First-principles data

harmonic transition-state theory on rev-vdW-DF2 run on the reaction cyclo[CH2CH2CHCHCH]* → CpH* + H* on Al-terminated D023-ZrAl3(110) (remark: this method missed its lab check on barriers) finished: log10(k_f/s⁻¹) at 200 °C = 2.5, log10(k_f/s⁻¹) at 300 °C = 4.4, log10(k_f/s⁻¹) at 400 °C = 5.7, lg(k_rev/s⁻¹) at 300 °C, site-normalised, unit coverages = 5.9
HSE06 on r2SCAN geometries run on amorphous InGaZnO_x (In/Ga/Zn molar ratio 2/1/2), Ga atom (bonded to 4 O; to 5 O without the defect; 2.03 Å from the defect) at an O vacancy (charge +2; the missing O was bonded to 2 In and 1 Ga; nearest metals Ga at 2.0 Å, In at 2.2 Å, In at 2.5 Å, Ga at 3.3 Å and Zn at 3.6 Å) (remark: such values missed their lab check; a learned potential made the glass; includes a lasting rearrangement of the glass) finished: ⁷¹Ga quadrupole coupling C_Q (eQV_zz/h) = 19.5 MHz
DFT-HSE06 run on zinc-blende AsGa, vacancy–Se defect pair (VAs–SeAs), net spin moment: 0 μB for charge +2, 1 μB for charge +1 (remark: one charge is never the lowest (negative U); the pair isn't bound at some charges) finished: generalised configuration coordinate offset ΔQ between the +2 and +1 charge states = 8.01 amu^½ Å, peak atomic displacement for the +2/+1 charge-state pair = 0.66 Å
optB86b-vdW on r2SCAN geometries run on hexagonal CW (P-6m2), Rh diffusing by the vacancy mechanism, on the C sublattice, in a pair with one C vacancy (remark: not checked against measurements; an upper bound; activation energies built on it missed their lab check) finished: activation energy for migration within the (001) plane = 3.68 eV, upper bound on the migration barrier for three-dimensional diffusion = 5.02 eV, energy of the highest solute–vacancy exchange transition state above the lowest-energy solute–vacancy pair = 1.17 eV
harmonic transition-state theory on optB88-vdW//rev-vdW-DF2 run on N2H4* → 2 NH2* on O-precovered Ru(10-15) (8.9 O/nm²), 1.35 nm² surface supercell (remark: the same calculation in rev-vdW-DF2 missed its lab check on clean surfaces' barriers; the layer rearranges into a higher form than its reference, and a lower one may exist; the search may have missed a lower arrangement of the layer; any barrier to entering the layer is left out) finished: log10 of the reactive sticking probability at 300 °C, assuming no blocking by the layer = 0.0
r2SCAN+rVV10 run on acetylacetone (enol) adsorbed on bare monoclinic ZrO2(001), associative (non-dissociative) adsorption at 0.93 nm⁻² (remark: the surface is metastable, as it has a lower form; at best metastable, as a reacted form is lower in r2SCAN+rVV10; a bond of the surface opens) finished: adsorption energy E_ads (negative = exothermic) = -2.81 eV
ωB97M-V/C-PCM//B3LYP-D4 run on the aqueous cleavage of the Si-O bond of Si(OH)2F-OSiH3 (a cluster model of SiO2) by H3PO4, 2 further explicit waters, etchant at 1 mol/L, associative path (remark: this method missed its lab check; the change with temperature is unreliable) finished: log10 k (Eyring, per bond, k in s⁻¹, 80 °C, 1 M etchant) = 3.1, log10 k (Eyring, per bond, k in s⁻¹, 160 °C, 1 M etchant) = 3.0
RPBE ΔSCF on r2SCAN+rVV10 geometries run on uncovered (0001) face of cobalt, surface Co atom (bonded to 2 H and 9 Co; 0.1 Å above the adsorbate-free surface's top heavy atom) beside reacted H2Se (split into Se (on Co) and 2 × H (on Co)), 1.19 nm⁻² coverage (remark: its lab check passed, but had no case like this; other products may be lower; about the mean of a spin-split line) finished: Co 2p3/2 core-level shift with respect to the substrate line = -0.16 eV